Calculated properties

borophosphosilicate glass with three B and two P to 14 Si (modelled as Si28B6P4O75), reaction B-O + HBr → B-Br + H-O of one molecule with one B-O bond, at one 1.35 Å bond picked as typical, with the attacked B bonded to 3 O, and the leaving O to 1 B and 1 Si at an angle of 142° to the bond, at the transition state by r2SCAN+rVV10 (remark: the glass is a bond-switching model; the highest of 2 saddles) => Bader charge of the attacked B 2.36 e, Bader charge of the leaving O -1.52 e, Bader charge of the molecule's Br -0.61 e, Bader charge of the transferred H 0.62 e
amorphous sp² network of BN, reaction B-N + H2S → B-SH + H-N of one molecule with one B-N bond, for one 1.42 Å B–N linkage taken as typical, its attacked B having 3 bonds to N and its outgoing N bridging 3 B at 102° and 115° to the linkage, computed at the transition state by r2SCAN+rVV10 (remark: the glass is a bond-switching model; the attacked bond doesn't fully break) => Bader charge of the attacked B 2.17 e, Bader charge of the leaving N -2.17 e, Bader charge of the molecule's S -0.27 e, Bader charge of the transferred H 0.35 e